DFT results

- amorphous InGaZnO4 (a-InGaZnO4), O atom (neighbours In at 2.12 Å (which has 4 O), Ga at 2.12 Å (6 O), In at 2.13 Å (6 O), In at 2.42 Å (6 O); 2.21 Å from the defect) at an O vacancy (charge +2; the missing O was bonded to 3 In and 1 Ga; nearest metals In at 2.1 Å, Ga at 2.3 Å, In at 2.5 Å, In at 3.0 Å and Ga at 3.3 Å): r2SCAN ΔSCF (remark: not checked against measurements; a learned potential made the glass; includes a lasting rearrangement of the glass; without the cell's charged background, about 0.2 eV higher per unit of positive charge) core-electron binding energy shift ΔCEBE of O 1s from the O mean in the defect-free film 0.05 eV
- monoclinic HfO2 (P21/c), Sn on Hf's site, charge 0, atom: O with 1 Sn at 2.11 Å and 3 Hf at 2.18 to 2.28 Å, 2.1 Å from the defect: HSE06 ΔSCF on r2SCAN geometries (remark: such values missed their lab check) O 1s XPS chemical shift vs. the equivalent site in the defect-free crystal 0.09 eV, O 1s BE shift referenced to the mean over O sites in the pristine host 0.35 eV